At the HSE06 on r2SCAN geometries level, the nearest metal to an H on metal at an O vacancy holding one H (charge +1) in low-density a-InGaZnO4 (ρ = 5.53 g/cm³) (remark: such values missed their lab check; a learned potential made the glass; some sites include a lasting rearrangement of the glass) shows a highest gallium-71 quadrupolar coupling magnitude C_Q across 14 sites where the atom is gallium of 31.9 MHz, a 1σ spread in the absolute ⁷¹Ga quadrupole coupling constant C_Q across 14 sites where the atom is Ga of 6.9 MHz, a size of the quadrupole coupling C_Q of ⁷¹Ga (mean over the 11 sites where it's bonded to 3 O and 1 H) of 18.2 MHz and a size of the quadrupole coupling C_Q of ⁷¹Ga (mean over the 3 sites where it's bonded to 4 O and 1 H) of 18.0 MHz.